Computed values

At the optB86b-vdW level, monoclinic C₂₂H₁₄N₂ (P2₁/c) (at 1 GPa) shows a conduction-band effective mass of 1.46 m0. According to rVV10, orthorhombic SnBrI (Pnma) (remark: doubtful) has a conduction-band effective mass of 0.41 m0.